DFT results

Compound, Case, Functional, Remark, Zn 2p core-level binding energy shift relative to the Zn average in the defect-free film [eV]
amorphous InGaZnO4, "Zn atom (neighbours O at 1.96, 2.00 and 2.03 Å; H at 1.57 Å; nearest metal Zn at 2.72 Å; 1.57 Å from the defect) at an O vacancy holding one H (charge +1; as H on metal; the missing O was bonded to 1 In, 1 Ga and 2 Zn; nearest metals Ga at 2.0 Å, Zn at 2.2 Å, Zn at 2.4 Å, In at 3.0 Å and Ga at 3.1 Å)", r2SCAN ΔSCF, "not checked against measurements; a learned potential made the glass; without the cell's charged background, about 0.2 eV higher per unit of positive charge", 0.10